Calculations on the (010) Bi2GaIn8 surface (Immm, no. 71) (8.0 Å film) with r2SCAN yield a surface energy of 0.3 J/m². With r2SCAN, we obtain for the (11-20) surface of Sc4C2F (R-3m) (8.2 Å film) a work function of 3.0 eV. With HISS, we obtain for the (100) In3Ru surface (Pnma, no. 62) (10.9 Å film) (remark: doubtful: it includes the strain energy of another functional's geometry) a surface energy of 1.4 J/m². Calculations on Sb2Sc3Te (C2/m, no. 12) with r2SCAN yield a volume of 25 Å³ per atom. Calculations on a substitutional Ge impurity at the Al site in AlO6ScV2 (R3, no. 146) (1 in 4) with r2SCAN yield a lattice constant a of 5.062 Å, a lattice constant c of 13.73 Å, a mean distance from the doped site to its 6 nearest neighbours of 1.914 Å and a change in volume per atom of 1.218 %. With WC, we obtain for O12RuY7 (P-1, no. 2) (far pair) (remark: doubtful) a calculated widest gap near the Fermi level of 0.760 eV. Calculations on the (110) MoV2 surface (I4/mmm, no. 139) (6.4 Å film) with LDA (remark: doubtful: it includes the strain energy of another functional's geometry) yield a surface energy of 3.1 J/m². With r2SCAN, we obtain for the (110) AlMn2Ti surface (Fm-3m, no. 225) (4.2 Å film) (remark: doubtful) a work function of 4.0 eV. Calculations on a neutral Al vacancy (site 4 of 4) in CaMg3Al8 (P3m1) (36-atom cell, from the pure elements) with PET-OMat-S (machine-learned potential) yield a formation energy of 0.8 eV. Calculations on Ga2NbV2 (C2/m, no. 12) with PBEsol yield a density of states within about 0.2 eV of the Fermi level of 0.579 states/eV per atom, a shear modulus (Hill average) of 70.32 GPa, a Young's modulus (Hill average) of 184.5 GPa, a Poisson's ratio (Hill average) of 0.312, a longitudinal speed of sound in a polycrystal of 5.818 km/s and a transverse speed of sound in a polycrystal of 3.042 km/s. Calculations on the (11-20) I2RbTl surface (R3m, no. 160) (12.3 Å film) with HISS yield an electron affinity of 2.1 eV. With HSE06, we obtain for a neutral Ge-on-Cu antisite (4-fold site) in Cu3Ga4GeLa2 (P-4m2, no. 115) (40-atom cell, from the pure elements) (remark: doubtful: it includes the strain energy of another functional's geometry) a formation energy of 0.0 eV. Calculations on Mg3Y3CuGe2 (P-62m) with MS-PBEl (remark: doubtful: it includes the strain energy of another functional's geometry) yield a formation energy of -0.6 eV per atom. With LDA, we obtain for a sheet of ZrS2Br2 (P-1) (4 layers) an electron affinity of 4.9 eV. With EAM (force field), we obtain for Au2Ta3 (I4/mmm, no. 139) (remark: doubtful: it relaxed to a cell whose proportions differ from the given one's by over 8%) a bulk modulus of 159 GPa. Calculations on a neutral Te vacancy defect (site 2 of 4) in a sheet of ReTe2 (36-atom cell) with HSE06 (remark: doubtful) yield an ionization energy of 4.8 eV. Calculations on a substitutional Hg impurity at the Cd site (next to 3 S and 1 Te) in Cd3Mg3STe5 (P3m1, no. 156) (1 in 12) with DD-r²SCANH yield a calculated widest gap near the Fermi level of 1.625 eV and a calculated gap between filled and empty levels of 1.625 eV. With PBEsol+DMFT, we obtain for Zn substituting for Al (next to 8 Al, 4 Co, 1 Cu and 1 Ru) in RuCo3CuAl3 (P4mm) (1 in 12) a largest lasting moment of a d shell in the paramagnet of 1.252 μB and a largest instantaneous moment of a d shell of 1.725 μB. With LDA, we obtain for Br substituting for S (site 1 of 4) in Bi5SbS4Te5 (P3m1) (1 in 12) (remark: doubtful: it includes the strain energy of another functional's geometry) a substitution energy of -0.2 eV. With PBEsol, we obtain for a substitutional Ga impurity at the Pb site (site 2 of 3) in Pb4SSe3 (Imm2, no. 44) (1 in 16) a calculated gap between filled and empty levels of 0.000 eV. With HSE06, we obtain for the (010) Ag2Se3Sn surface (Fdd2, no. 43) (12.8 Å film) an electron affinity of 4.7 eV. With HSE12s, we obtain for a neutral Ge vacancy in W2Mo2GeSi7 (P4mm) (48-atom cell) a density of states within about 0.4 eV of the Fermi level of 0.208 states/eV per atom. Calculations on the (101) MoRu2Ti3 surface (P4/mmm, no. 123) (11.6 Å film) with BEEF-vdW yield a work function of 4.0 eV. With BEEF-vdW, we obtain for TiW (Cmme, no. 67) (remark: doubtful: it includes the strain energy of another functional's geometry) a formation energy of 0.0 eV per atom.